HSE06 hybrid DFT predicts that the (110) surface of Mg2AuAg in Fm-3m (4.6 Å film) has a calculated band-gap energy of 0.0 eV.

r2SCAN meta-GGA gives MgAu6Zn5 in Immm a calculated band-gap energy of 0.0 eV.

DFT (PBEsol) gives the V5Ge(100) surface in Cmmm (10.3 Å film) a D(E) averaged from about 0.2 eV below to about 0.2 eV above EF of 1.066 states/eV per atom.

HSE06 hybrid DFT gives Ag-site Pt (site 1 of 2) in Fr2Ag2HfSe4 in C2 (1 in 8) (remark: doubtful) a calculated maximum bandgap in the neighbourhood of the Fermi energy of 1.286 eV.